amorphous Ga-Zn oxide (Ga:Zn = 1:5), O atom (of a hydroxyl; neighbours Zn at 2.02 Å (which has 4 O), Zn at 2.06 Å (5 O), Zn at 2.06 Å (4 O); H at 0.975 Å; 0.97 Å from the defect) at interstitial H (charge +1; as a hydroxyl; nearest metals Zn at 2.4 Å, Zn at 2.4 Å, Zn at 2.5 Å, Zn at 2.6 Å and Zn at 2.8 Å); r2SCAN ΔSCF (remark: a learned potential made the glass; includes a lasting rearrangement of the glass; without the cell's charged background, about 0.2 eV higher per unit of positive charge); ΔBE(O 1s) relative to the O mean in the defect-free film: 1.58 eV
first transition state in the aqueous cleavage of the W-O bond of WO2(OH)-OWO2OH (a cluster model of WO3) by two HF, 3 further explicit waters, etchant at 1 mol/L, its parts already together, a path on which the metal first binds the new group; at this point: W-F forms and H transfer; B3LYP-D4/C-PCM; length of the W–O bond to the leaving group: 1.924 Å; absolute value of the imaginary frequency: 114 cm-1; W-F distance (forming bond): 3.046 Å; angle between the forming bond and the leaving-group bond: 69 deg
amorphous Ga-Zn oxide (Ga:Zn = 1:2), O atom (bonded to 1 Ga and 3 Zn; to 1 Ga and 2 Zn without the defect; 3.22 Å from the defect) at interstitial H (charge -1; as H on metal; nearest metals Zn at 1.6 Å, Zn at 2.0 Å, Zn at 2.4 Å, Ga at 2.5 Å and Ga at 2.9 Å); LAK on r2SCAN geometries (remark: such values missed their lab check; a learned potential made the glass; usually not the lowest form at this charge; includes a lasting rearrangement of the glass); NQCC C_Q for ¹⁷O: 3.42 MHz
amorphous InGaZnO4 with 6.9 OH per nm², Ga atom (in C2H5Ga; bonded to C, and to 3 O of the surface) of the adsorbed product of the step O-H* + O-GaEt2* → (O)2GaEt* + C2H6 (earlier: GaEt3 binds at O-H and loses Et as C2H6), coverage 0.86 per nm²; r2SCAN+rVV10 (remark: one small patch, and a learned potential made the glass; the surface is metastable, as it has a lower form; the product may have lower forms); d_Ga-C: 1.94 Å; minimum Ga–O bond distance to the substrate: 1.89 Å; largest Ga(adsorbate)–O(surface) bond distance: 1.94 Å; height relative to the topmost heavy atom of the surface before adsorption: -0.5 Å
*AlH₃I + *Cu → *AlH₂I + *CuH on CuAl(001) (η2, Al/Cu-terminated, cell axes b < c < a); optB88-vdW//rev-vdW-DF2 (remark: the same calculation in rev-vdW-DF2 missed its lab check; the saddle is only one stage's, and another may be higher; DFT didn't follow the whole path); E_act vs. separately adsorbed reactants: 0.75 eV
hexagonal La₂O₃(0001) hydroxylated to 10.0 OH/nm², reaction O-H* + TaCl5 → O-TaCl4* + HCl (first ligand exchange), 1.20 nm² cell; ωB97M-V//r2SCAN+rVV10 (remark: not checked against measurements); reaction energy after desorption of the gaseous product, relative to the separated reactants: -2.44 eV; reaction energy excluding product desorption (separated reactants to adsorbed products): -2.72 eV; energy of desorption of the gaseous product: 0.28 eV
4H-SiC (P63mc) with Zn on 2.78% of the C sites (1.3×10²¹ cm⁻³), periodic array of neutral dopants, site beside 4 Si (hexagonal), at the undoped r2SCAN lattice, site symmetry 3m, no spin-orbit coupling; r²SCAN (remark: not checked against measurements; another form is close in energy, and other methods may prefer it); calculated change in the gap between the host-like VBM and CBM on doping: 0.221 eV
wurtzite AlN [P63mc], Ga on Al's site next to a vacancy of N, charge 0, spin 1/2, about C1 symmetry, nucleus: N with 3 Al at 1.86 to 1.87 Å and 1 Ga at 1.99 Å, 1.99 Å from the atom with the most spin; r2SCAN on HSE06 geometries; quadrupolar coupling constant CQ for nitrogen-14: 0.92 MHz; atomic spin population (Voronoi partitioning): 0.070 electrons
NH₃-assisted H₂O₂ oxidation of the Si-Si bond of the Si model cluster SiH₂F-SiH₃ in aqueous solution, 3 further explicit waters, etchant at 1 mol/L, its parts already together, multistep oxidation; PBE0-D3(BJ)/SMD//B3LYP-D4 (remark: this method missed its lab check); Δ‡G at 25 °C (greatest increase from the reactants or any preceding local minimum): 23.8 kJ mol⁻¹; log10 of the per-bond transition state theory rate in s⁻¹ at 25 °C with 1 M preformed etchant complex: 8.6
diamond cubic Si [Fd3̄m], boron–platinum complex (B_Si–Pt_Si), net spin 1 μB at charge 0 and 0 μB at charge -1; r²SCAN (remark: from an extrapolated curve; such barriers missed their lab check, and real ones can be far lower); classical thermal barrier for electron capture from the 1D configuration-coordinate model, starting charge state 0: 0.06 eV; classical activation energy for hole capture at charge -1, from the CC diagram: 1.03 eV
N on O's site with added H near the interface of amorphous SiO2 on amorphous InGaZnO4, 3.0 Å into the amorphous InGaZnO4 from interface 1; HSE (remark: one site in one model; includes a wider rearrangement of the stack; the passivant doesn't stay bonded at the defect; not checked against measurements); energy released on binding a free H atom, with the defect in charge state +2 both before and after: 4.10 eV
beta-Ga₂O₃ (010) (clean surface), surface Ga atom (bonded to 3 O, and to Cl of the adsorbate; 0.1 Å below the adsorbate-free surface's top heavy atom; Ga-O 1.76 to 1.87 Å, Ga-adsorbate Cl 2.36 Å) beside reacted SiMe3Cl (split into C3H9Si (on O) and Cl (on Ga)), coverage 0.73 per nm²; HSE06 ΔSCF on r2SCAN+rVV10 geometries (remark: its lab check passed, but had no case like this; the surface is metastable, as it has a lower form; its calibration, in a metal, may not carry over; other products may be lower); Ga 2p3/2 binding energy (referenced to the vacuum level of the adsorbate-free surface, calibrated to one measured line): 1123.30 eV